Crystal	Space group	System	Theory	Surface energy [J/m^2]
SrPd2Sb(0 0 1) slab	#62	9.5 Å thick	PET-MAD-S 1.6 (machine-learned potential)	1.00